First-principles data

O3 adsorbed on bare Cu(110) (coverage 0.93 per nm², intact) was studied in vdW-DF2 (remark: at best metastable, as a reacted form is lower in r2SCAN+rVV10), where its shortest bond length between an O atom of the adsorbate and an Cu atom of the surface equals 1.99 angstrom.